* TiN (Fm-3m), in compression along [100], other stresses relaxed: DFT (r2SCAN) (remark: past the first instability in r2SCAN) smallest titanium–nitrogen separation at maximum stress between atoms that were neighbours at zero strain 1.48 Å, maximum Ti–N bond length at peak stress (bonds as defined in the unstrained crystal) 2.42 Å